Simulation summary

PBEsol ΔSCF on HSE06 geometries gives an Al atom (bonded to 5 O at 1.76 to 1.97 Å; 1.9 Å from the defect's centre; 2.1 Å into the amorphous Al2O3 from the interface) at an O vacancy (charge 0; 0.2 Å into the amorphous Al2O3 from the interface) in a stack of Al2O3 on (001) silicon (remark: atoms' shifts narrowly missed their lab check; one small model of the interface; includes a wider rearrangement of the stack; the frozen core made Al's shifts 12% off in test molecules) an Al 2p core-level shift with respect to the mean binding energy in the interior of a-Al2O3 without the defect of -0.30 eV, an initial-state term of the Al 2p XPS chemical shift, measured from the mean peak position within the amorphous Al2O3 layer of the model without the defect of 0.09 eV and a screening contribution to the Al 2p binding-energy shift with respect to the average inside the a-Al2O3 without the defect of -0.39 eV. RPBE predicts that Ge in No. 227 (fully relaxed (001)[110] shear deformation) has a shear stress (true) at 1.4% applied shear strain of 0.73 GPa, a shear stress (true) at 3.5% applied shear strain of 1.81 GPa, a shear stress (true) at 7% applied shear strain of 3.49 GPa, a shear stress (true) at 10.5% applied shear strain of 5.00 GPa, a shear stress (true) at 14% applied shear strain of 6.36 GPa and a shear stress (true) at 17.5% applied shear strain of 7.43 GPa. rev-vdW-DF2 gives Mo(CH3C(CH2)(CH3)N)((CH3)3CN)(N(CH3)2)2 adsorbed on Mo(110) (remark: some starts fell apart, so it may be short-lived) a longest Mo-N bond length in the adsorbate of 2.23 Å and a longest C-N bond length in the adsorbate of 1.53 Å. PBEsol + Boltzmann transport with a constant relaxation time predicts that AsHgK in No. 194 (at the r2SCAN equilibrium geometry) (remark: the same calculation in r2SCAN missed its lab check on Hall coefficients for a constant mean free path; without dispersion, so weakly bound layers or chains may lie too far apart; its Fermi surface is small, so slight doping could change this greatly; it has a gap, or nearly one, in some functional, so may be no metal; the mean Hall coefficient's sign depends on the scattering that is assumed; may not be converged; so anisotropic that a polycrystal's value can lie far from the mean) has an ordinary low-field Hall coefficient RH for B ∥ a at 295 K (negative for electrons) of -233 ×10⁻¹⁰ m³/C, a low-field ordinary Hall coefficient RH at 295 K for B ∥ c of -829 ×10⁻¹⁰ m³/C and an orientation-averaged normal Hall coefficient at 295 K (low field, negative for n-type conduction) of -432 ×10⁻¹⁰ m³/C. a collision-limit estimate on ωB97M-V//PBE0-D3(BJ) predicts that the gas-phase reaction Rh(acac)3 → Rh(acac)2 + acac (acac: acetylacetonato) (remark: not checked against measurements) has a log10 of the upper limit to the high-pressure-limit rate constant (s⁻¹) at 200 °C of -8.4, a log10 of the upper limit to the high-pressure-limit rate constant (s⁻¹) at 300 °C of -3.0 and a log10 of the upper limit to the high-pressure-limit rate constant (s⁻¹) at 400 °C of 0.8. r2SCAN gives wurtzite AlN with Li on 4.17% of the cation sites and Ta on 4.17% of the cation sites (stress-free, one quasi-random Al44Li2Ta2N48 cell) (remark: not checked against measurements) a unit-cell parameter a of 3.132 Å and a unit-cell dimension along the c axis of 4.983 Å. HSE06 predicts that RuSb in Pnma (remark: not checked against measurements; this method has a lower state, which isn't used) has an a-axis ρ₀λ figure of merit in the constant-mean-free-path approximation of 16.6 ×10⁻¹⁶ Ω m², a product of bulk resistivity and electron mean free path for current along b, with constant mean free path of 9.75 ×10⁻¹⁶ Ω m², a resistivity–mean free path product for transport along c, constant-λ approximation of 15.9 ×10⁻¹⁶ Ω m² and a directionally averaged resistivity–mean free path product, constant-λ approximation of 13.3 ×10⁻¹⁶ Ω m². r²SCAN+rVV10 predicts that a 5-atom Cu cluster on TiN(111) capped by 1 ML NH occupying the N sites of the following layer (unreacted adsorbed state) (remark: this method missed its lab check; a lower flat form between the capping groups may have been missed; an idealized termination) has an energy of the heaped or upright form less the flat-lying form of -1.62 eV. LDA on r²SCAN+rVV10 geometries gives a free-standing (201) film of 8 cation layers cut from antipolar orthorhombic (Pbca) Hf0.5Zr0.5O2 (indexed on a 10.0 × 5.2 × 5.1 Å cell, Hf and Zr in alternate planes, bare) (remark: not checked against measurements) a specific surface energy (mean of both faces) of 1.8 J m⁻², an E_rel (reference: bulk monoclinic P21/c) of 542.4 meV per cation, a bulk energy difference ΔE, parent phase minus monoclinic (P21/c) phase of 26.8 meV per cation and a magnitude of the vacuum potential step across the slab of 0.01 eV. optB88-vdW//rev-vdW-DF2 predicts that the reaction Hdmap* → dmap* + H* on Ni/Si-terminated NiSi(111) (Hdmap: 1-dimethylamino-2-propanol, dmap: 1-dimethylamino-2-propoxide) (remark: not checked against measurements) has a ΔrE for separately adsorbed species of -1.48 eV. harmonic transition-state theory on rev-vdW-DF2 gives the reaction AlF* + H* → Al* + HF* on Rh(211) (remark: this method missed its lab check on barriers) a 200 °C forward rate constant per site at unit coverages, log10(k/s⁻¹) of -7.4, a 300 °C forward rate constant per site at unit coverages, log10(k/s⁻¹) of -3.7, a 400 °C forward rate constant per site at unit coverages, log10(k/s⁻¹) of -1.2 and a log10 of the backward rate constant in site⁻¹ s⁻¹ at 300 °C and unit coverages of 12.5. DD-PBE0 on HSE06 geometries predicts that the H–Ag complex (H_i–Ag_Si) in diamond cubic Si (charge -1, spin 1/2, about Cs symmetry, nucleus: Si with 4 Si at 2.36 to 2.37 Å, 3.84 Å from the atom with the most spin, mean of 2 alike) (remark: not fully relaxed) has a Voronoi spin population of the atom of 0.033 electrons. RPBE//rev-vdW-DF2 predicts that CH2* on CH3-precovered Ir(111), 7.8 CH3 nm⁻² (A = 1.03 nm²) (remark: the same calculation in rev-vdW-DF2 missed its lab check on clean surfaces; the layer rearranges into a higher form than its reference, and a lower one may exist; an adsorbed state may be short-lived) has an E_f (vs. CH4(g), H2(g)) of 2.44 eV and a weakening of adsorption relative to the clean surface (positive if weaker) of 1.32 eV. r²SCAN + Landauer transport gives the (21-31) twin boundary in WC-type WC (remark: this method missed its lab check on pure metals' clean boundaries) a resistance-area product of 11.6 fΩ m², an average probability of electron reflection of 75.9 % and an area-normalised Landauer conductance, G/A of 0.06564 ×10¹⁵ S/m². r2SCAN gives Cu at the coincidence interface of Ru(0001) with Ti-terminated TiN(111) (one solute atom per 1.01 nm², matched at 16:13 surface cells, rotated by 13.9°, TiN strained by 0.3% and 0.3%) (remark: this method missed its lab check; an idealized interface, with no sites tried inside the TiN; the conductor would break within itself first) a solute-induced change in the work of separation per solute atom in the Rice-Wang model, solute on the Ru side after fracture (negative = embrittling) of -0.21 eV and an areal change in interface separation energy caused by the solute, solute left on the Ru surface of -0.03 J m⁻². r²SCAN-D4/SMD//B3LYP-D4 with 12 explicit outer waters gives the aqueous-phase complex formation equilibrium [Bi(H2O)8]³⁺ + NO3⁻ ⇄ [Bi(NO3)(H2O)7]²⁺ + H2O (ligand, in any protonation state: nitrate) (remark: the same calculation in ωB97M-V/SMD missed its lab check; the method's mean absolute error on like measurements is 1.9 log units; a species often fell apart among outer waters) a decadic logarithm of the complexation constant at 25 °C of 2.3. rev-vdW-DF2 gives Mo in place of one Ti atom in the top plane of the Ti(0001) surface (remark: this method missed its lab check on pure metals; magnetic, but relaxed without spin; reference state: run without spin, though it may be magnetic) a solute segregation energy (zero at the corresponding site 4.5 Å deep, negative where this site is more stable) of -0.14 eV. PBEsol gives the step along [1-10] on the (110) surface of Cu in Fm-3m (unreconstructed, one layer high, from the vicinal (7 7 -1) surface with terraces 12.5 Å wide) a decrease in step formation energy per step period upon structural relaxation of 1 meV, a broken-bond count per step-edge repeat length (terrace contribution subtracted, neighbour cut-off 3.03 Å) of 0.0, a periodicity L along the step direction of 2.52 Å and a ledge height of 1.26 Å. r²SCAN+rVV10 gives a free-standing (001) film of 6 cation layers cut from polar orthorhombic (Pca21) ZrO2 (polar axis c, at +1.5% biaxial strain, with 1 × (OH⁻ added on the positive face and H⁺ added on the negative face) per 27 Å² cell) (remark: not checked against measurements) a film-center polar displacement along the bulk polar direction divided by the bulk polar displacement of 117 %, a magnitude of the in-plane relative cation–anion displacement in the middle of the slab of 0.010 Å and a cation off-centering with respect to the anion sublattice in the middle of the film, toward the positive face of 0.317 Å. r²SCAN+rVV10//rev-vdW-DF2 predicts that CH2OH on Ru(10-15) precovered with 1.8 ethylbenzene molecules per nm² (1.69 nm² cell, PhEt: ethylbenzene) (remark: the same calculation in rev-vdW-DF2 missed its lab check on clean surfaces) has a formation energy (gas-phase references: CH4, H2O, H2) of 0.88 eV. r²SCAN+rVV10 gives an inhibitor layer of trimethoxy(phenyl)silane (bound by SiPh(OMe)3 + H* → SiC8H11O2* + CH4O) on amorphous HfO2 surface with an OH density of 6.7 nm⁻² (supercell area of 1.19 nm²) (remark: this method missed its lab check on layers' densities and losses; one patch of a glass that a learned potential made; sensitive to the site) a mean reaction energy of the molecules added between 0 and 0.8 per nm² of -1.24 eV, a mean reaction energy of the molecules added between 0.8 and 1.7 per nm² of -0.98 eV, a mean reaction energy of the molecules added between 1.7 and 2.5 per nm² of -0.55 eV and a mean reaction energy of the molecules added between 2.5 and 3.3 per nm² of 0.72 eV. harmonic transition-state theory on optB88-vdW//rev-vdW-DF2 predicts that the dissociation of adsorbed Ti(CH3)Cl2 into adsorbed TiCl2 and CH3 on the Si-terminated C54 TiSi2(111) surface (remark: the same calculation in rev-vdW-DF2 missed its lab check on barriers; a pose that displaces a surface atom is lower) has a log10 of the forward rate coefficient in s⁻¹ at 200 °C of 13.0, a log10 of the forward rate coefficient in s⁻¹ at 300 °C of 13.1 and a log10 of the forward rate coefficient in s⁻¹ at 400 °C of 13.1. harmonic transition-state theory on r²SCAN+rVV10//rev-vdW-DF2 predicts that the surface dissociation step Si2H6(ad) → 2 SiH3(ad) on CoSi(100), Co/Si termination (remark: the same calculation in rev-vdW-DF2 missed its lab check on barriers; it probably has a faster way to split; the slab's lower magnetic state isn't used) has a log10 of the forward rate coefficient in s⁻¹ at 200 °C of 5.8, a log10 of the forward rate coefficient in s⁻¹ at 300 °C of 6.9, a log10 of the forward rate coefficient in s⁻¹ at 400 °C of 7.7, a log10 of the backward rate constant in site⁻¹ s⁻¹ at 300 °C and unit coverages of 4.4 and a log10 of the reaction probability per gas-surface collision at 300 °C of 0.0. HSE06 predicts that a stack of HfO2 on GaAs(110) (interface 1, the upper (110) face of GaAs against HfO2) (remark: one small model of the interface; this method missed its lab check) has a valence band edge of GaAs relative to that of amorphous HfO2 of 3.49 eV and a ΔEC = EC(a-HfO2) − EC(GaAs) of 0.81 eV. r2SCAN predicts that a Zn atom (bonded to 4 O at 1.90 to 2.21 Å) in a-InGaZnO4 (low density, 5.24 g/cc) (quenched, defect-free, sample ID 1) (remark: such values missed their lab check; a learned potential made the glass; the sign means little, as η is near 1) has a nuclear quadrupole coupling constant C_Q of ⁶⁷Zn of 25.8 MHz and a quadrupole asymmetry parameter η of 0.90. r2SCAN gives AsGa in No. 216 (constant hydrostatic P = −2 GPa, (111)[11-2] shear, other σij relaxed, stress and strain referenced to the state under P alone) an interatomic distance of the most elongated Ga-As neighbor pair at 38.5% applied shear strain of 2.585 Å, an interatomic distance of the most elongated Ga-As neighbor pair at 42% applied shear strain of 2.597 Å, an interatomic distance of the most elongated Ga-As neighbor pair at 45.5% applied shear strain of 2.612 Å, an interatomic distance of the most elongated Ga-As neighbor pair at 49% applied shear strain of 2.625 Å and an interatomic distance of the most elongated Ga-As neighbor pair at 52.5% applied shear strain of 2.636 Å. HSE06 predicts that self-trapped holes (a peroxide at charge +2) in amorphous In-Ga oxide (In:Ga = 1:5) (on atoms within a few Å of an O site at the top of the valence band, originally bonded to Ga at 1.81 Å, Ga at 1.98 Å, In at 2.07 Å) (remark: a learned potential made the glass; not checked against measurements, and a related check on crystals missed; a single hole may be bound too weakly; one site in one model) has a (2+/+) level's depth below the conduction band minimum of 2.08 eV, a (+/0) level's depth below the conduction band minimum of 2.39 eV, a (2+/+) level relative to the valence band maximum of 1.10 eV and a (+/0) level relative to the valence band maximum of 0.80 eV. r²SCAN+rVV10 gives methylsilane adsorbed on amorphous Si2N2O (1.7 NH2/nm², 3.4 OH/nm², 3.4 NH/nm²) (supercell area of 1.18 nm²) (remark: one patch of a glass that a learned potential made; the slab has a lower form) a smallest adsorbate–substrate H–H separation of 2.03 Å and a net charge of the adsorbed molecule by Bader charge analysis of 0.01 e. HSE06 on r²SCAN geometries predicts that an O atom (bonded to 3 In and 1 Zn; 3.45 Å from the defect) at an O vacancy (charge +2; the missing O was bonded to 1 In and 3 Zn; nearest metals Zn at 2.0 Å, Zn at 2.2 Å, Zn at 2.5 Å, In at 2.6 Å and Zn at 3.4 Å) in amorphous In-Zn oxide (In:Zn = 1:1) (remark: such values missed their lab check; a learned potential made the glass) has a ¹⁷O quadrupole coupling C_Q (eQV_zz/h) of -1.76 MHz. ωB97M-V//PBE0-D3(BJ) gives the gas-phase reaction WF3Cl3 → WF3Cl2 + Cl an enthalpy of bond dissociation at 298 K of 239.7 kJ/mol, a Gibbs free energy of reaction at 298 K and 1 bar of 195 kJ/mol, a Gibbs free energy of reaction at 500 K and 1 bar of 164 kJ/mol and a Gibbs free energy of reaction at 700 K and 1 bar of 134 kJ/mol. HSE06 ΔSCF on r²SCAN geometries gives antisite P on the Ga sublattice in zincblende GaP in No. 216 (charge 0, atom: Ga with 4 P at 2.32 to 2.38 Å, 3.8 Å from the defect) (remark: such values missed their lab check, which had only other elements) a ΔBE(Ga 2p) vs. defect-free bulk of -0.29 eV. DD-RSH-CAM gives the K interstitial in zincblende InP in No. 216 (remark: a lower state may be missing; this method missed its lab check) a maximum stable charge state, q_max of 1 e and a lower limit of the stable charge states of 0.00 e.